Calculated properties

When near-interface oxygen vacancy in a-La2O3/a-SiO2 (4.1 Å from interface 1 in a-La2O3, coordinated by 4 La) is calculated with HSE (remark: one site in one model; this method missed its lab check), the one third of the trace of the 139La hyperfine tensor A, atom with the most spin, charge state +1 is 387.5 MHz.